DFT results

PBEsol run on trigonal NbSiC2 in P3m1 finished: average DOS within approximately ±0.2 eV of the Fermi level = 0.589 states/eV per atom, mean carrier speed at the Fermi energy = 3.033 10⁵ m/s